Compound, Symmetry, Case, Functional, Remark, Result
SnSe, P21/m, -, GGA-PBEsol, -, 50th-percentile optical transition energy 1.912 eV
hafnium gallium carbide Hf10Ga6C, P-31m, "(11-20) surface, 7.9 Å thick film", PET-OMat-S (machine-learned potential), -, surface energy γ 1.83 J m-2
Cu2CdSnS2Se2, Fmm2, -, HSE12s+SOC, doubtful, calculated largest eigenvalue gap in the neighborhood of the Fermi level 1.135 eV
gallium aluminum antimonide GaAl6Sb7, R3m, "neutral antimony monovacancy (site 7 of 7), calculated in a cell of 42 atoms", HSE06 hybrid DFT, -, calculated E_LUMO − E_HOMO 0.000 eV
strontium nickel copper silicide Sr2NiCu3Si2, P3m1, "(11-20) surface, 10.2 Å thick film", r²SCAN+rVV10, -, surface energy γ 1.29 J m-2
yttrium gallium antimonide YGa2Sb, P4/mmm, "neutral yttrium monovacancy, calculated in a cell of 32 atoms", DFT-LDA, -, DOS within ~0.4 eV of EF 0.455 states/eV per atom
In6GaNAs6, Cm, "neutral indium monovacancy (site 5 of 6), calculated in a cell of 42 atoms", r²SCAN+D4, doubtful, net spin magnetisation per cell 0.358 Bohr magnetons; highest spin magnetic moment among all atomic sites 0.080 Bohr magnetons
ordered MgSn0.5Ge0.5N2, Pc, "neutral nitrogen monovacancy (site 2 of 4), calculated in a cell of 32 atoms", GGA-PBEsol, -, mean radial displacement of the defect's first coordination shell (positive outward) 0.008 Å; largest displacement magnitude among host-lattice atoms 0.177 Å
magnesium scandium silicide MgSc2Si2, P4/mbm, -, r2SCAN meta-GGA, -, DOS within ~0.4 eV of EF 0.353 states/eV per atom
yttrium nickel germanide YNi2Ge, -, "slab model of the (10-10) surface, roughly 10 angstroms thick, using the ordered phase's crystallographic axes, outermost nickel atoms replaced by platinum", r2SCAN meta-GGA, -, work function 3.66 eV
magnesium cadmium sulfide MgCd2S3, P3m1, "bismuth dopant on a sulfur site (site 1 of 6), 1 out of 18", r2SCAN meta-GGA, -, ΔE_sub 4.15 eV
lutetium tantalum oxide LuTaO4, C2/m, "(001) surface, 13.4 Å thick film", HSE06 hybrid DFT, -, EA 3.39 eV